First-principles data

ScAgS2 [P3m1, No. 156] was studied in PBEsol, where its mean atomic volume equals 20 Å³ per atom.
Within rVV10, a two-dimensional crystal of Bi2Sb4STe8 [Cm, No. 8] (1L) is found to have a theoretical energy gap of 0.6 eV.
Ta3WCo6 [P1, No. 1] was studied in PBEsol, where its formation energy per atom equals -0.2 eV/atom.
Within PBEsol, IrB3 [P63/mmc, No. 194] is found to have a DOS within ~0.4 eV of E_F of 0.410 states/eV per atom.
Y5Pt2Ag [I4/mcm, No. 140] was studied in PBEsol (remark: doubtful: it relaxed to a cell whose proportions differ from the given one's by over 8%), where its DOS within ~0.4 eV of E_F equals 1.031 states/eV per atom.
Within DD-r²SCANH, Ag2O3 [Fdd2, No. 43] is found to have a theoretical maximum gap around the Fermi energy of 1.395 eV and a theoretical gap between the highest occupied and lowest unoccupied levels of 1.395 eV.
Within PBEsol, TiMn2Pt3 [Cmmm, No. 65] (remark: not the ground state) is found to have a cell parameter a of 3.928 angstrom, a cell parameter along the b axis of 11.79 angstrom, a unit-cell parameter c of 7.425 angstrom, a crystallographic density D_x of 14.35 g cm⁻³, a mean nearest-neighbour (NN) spacing of 2.668 angstrom and a minimum interatomic distance of 2.640 angstrom.
The (111) surface of Cs2PoAt6 [Fm-3m] (13.8 Å film) was studied in HISS, where its ionization potential equals 6.3 eV.
A Hf-on-La substitution (HfLa) in LaCuO3 [R-3c, No. 167] (1/8 substitution) was studied in optB88-vdW, where its DOS within ~0.4 eV of E_F equals 0.282 states/eV per atom.
Within r²SCAN, Ni substituting for Si (site 3 of 3) in La2RhPt3Si4 [P-4m2] (6.25% Ni) is found to have a cell parameter a of 4.240 angstrom, a unit-cell parameter c of 10.03 angstrom, an average bond length at the dopant site (5 nearest neighbors) of 2.579 angstrom and a volume change per atom of -0.124 %.
The (010) surface of La2WMoC3 [Cm] (8.5 Å film) was studied in HSE06, where its DOS within ~0.2 eV of E_F equals 0.329 states/eV per atom.
VIr3 [Pm-3m] was studied in r²SCAN+SOC, where its theoretical energy gap equals 0.0 eV.